Compound, Space group, Functional, Magnetization M [μ_B/atom]
rhombohedral FeAlF6, R-3, r2SCAN, 0.0
orthorhombic Lu2Mn6O9, Cmc21, r2SCAN+U, 0.0
orthorhombic U2B3C2, Cmmm, r2SCAN, 0.0
tetragonal Ni2OsIr3, P4/mmm, r2SCAN, 0.0